PBEsol+DMFT predicts that NbNiB [P-62m] has a maximum dynamically screened moment of a d shell in the paramagnetic state of 0.060 μ_B and a highest instantaneous on-site magnetic moment of the d electrons of 1.704 μ_B.
HISS gives a two-dimensional (2D) nanosheet of MgI2 [#166] (3-layer-thick film) an ionization potential (IP) of 7.4 eV.